hexachlorobenzene (C₆Cl₆) | r2SCAN+rVV10 | calculated smallest direct gap 3.579 eV
monoclinic AgNCO in Pm | HSE06 hybrid DFT | calculated band gap 3.0 eV